formula  case  functional  remark  result
Mo(110) with no preadsorbed species  band of the symmetric Mo-Si stretch of SiH bonded to three Mo (one mode per cell) at the reacting site before the step SiH3* → SiH2* + H* (earlier: SiH4 dissociates at its bond to H), in-plane cell area of 1.1 nm²  r²SCAN+rVV10  such values missed their lab check in r2SCAN+rVV10  harmonic wavenumber 371 cm-1; harmonic wavenumber with D in place of H 356 cm-1
α-cristobalite SiO2(101) slab bearing 4.9 single silanols (≡Si-OH) per square nanometer of surface  band of the antisymmetric Si-O stretch of O bonded to two Si (one mode per cell) at the reacting site before the step O-SiMe3* + SiH(NMe2)3 → O-SiH(NMe2)2* + SiMe3(NMe2) (earlier: SiMe3(NMe2) binds at O-H and loses NMe2 as HNMe2), in-plane cell area of 1.6 nm²  PBEsol  such values missed their lab check in r2SCAN+rVV10  harmonic wavenumber 1055 cm-1
Ru(0001) with no preadsorbed species  band of the rock of CH3 bonded to N (mixed with the antisymmetric N-C stretch of CH3 bonded to N; the 2nd highest in wavenumber of 3 such; 6 modes per cell) at the reacting site after the step Ti(NMe2)4 → Ti(NMe2)3* + NMe2*, in-plane cell area of 1.0 nm²  PBEsol  such values missed their lab check in r2SCAN+rVV10; the product may have lower forms  harmonic wavenumber (intensity-weighted mean) 1098 cm-1
β-Si3N4(0001) functionalized with NH2 at 6.0/nm² and NH at 6.0/nm²  band of the skeletal bend at Mo bonded to four N (mixed with the skeletal bend at N bonded to two C and Mo; 2 modes per cell) at the reacting site after the step N-H* + Mo(NtBu)2(NMe2)2 → N-Mo(NtBu)2(NMe2)* + HNMe2, in-plane cell area of 1.5 nm²  rev-vdW-DF2  such values missed their lab check in r2SCAN+rVV10; the product may have lower forms; less sure, as it couples to atoms that were held  harmonic wavenumber (intensity-weighted mean) 326 cm-1
hydroxylated monoclinic HfO2(001), with 7.6 bridging OH per nm²  band of the antisymmetric Hf-O stretch of OH bonded to two Hf (mixed with the bend of OH bonded to two Hf; symmetric Hf-O stretch of OH bonded to two Hf; 3 modes per cell) at the reacting site before the step O-H* + MoO2Cl2 → O-MoO2Cl* + HCl, 1.1 nm² cell  PBEsol  such values missed their lab check in r2SCAN+rVV10; less sure, as it couples to atoms that were held  harmonic wavenumber (intensity-weighted mean) 501 cm-1
Si(100)-(2×1), with one H on each dimer atom  band of the skeletal bend at Mo bonded to three N and Si (mixed with the skeletal bend at C bonded to three C and N; the higher in wavenumber of 2 such; 2 modes per cell) at the reacting site after the step Si-H* + Mo(NtBu)2(NMe2)2 → Si-Mo(NtBu)2(NMe2)* + HNMe2, 1.2 nm² cell  rev-vdW-DF2  the product may have lower forms  harmonic wavenumber (intensity-weighted mean) 508 cm-1
a-InGaZnO4, bare surface  band of the antisymmetric C-H stretch of CH3 bonded to Ga (2 modes per cell) at the reacting site before the step AlMe2* → AlMe* + Me* (earlier: AlMe3 monomer dissociates at its bond to Me), in-plane cell area of 1.2 nm²  r²SCAN+rVV10  such values missed their lab check in r2SCAN+rVV10; one small patch, and a learned potential made the glass  harmonic wavenumber (intensity-weighted mean) 3121 cm-1; anharmonic wavenumber (Morse estimate) 2993 cm-1; harmonic wavenumber with D in place of H 2309 cm-1
hydroxylated (0001) surface of α-Al2O3 at a bridging OH coverage of 15.3 nm⁻²  band of the bend of OH bonded to two Al (mixed with the bend of OH bonded to two Al and Zn; the 4th highest in wavenumber of 4 such; one mode per cell) at the reacting site after the step O-SiMe3* + ZnEt2 → O-ZnEt* + SiMe3Et (earlier: SiMe3(NMe2) binds at O-H and loses NMe2 as HNMe2), in-plane cell area of 1.4 nm²  rev-vdW-DF2  such values missed their lab check in r2SCAN+rVV10; the product may have lower forms; less sure, as it couples to atoms that were held  harmonic wavenumber 648 cm-1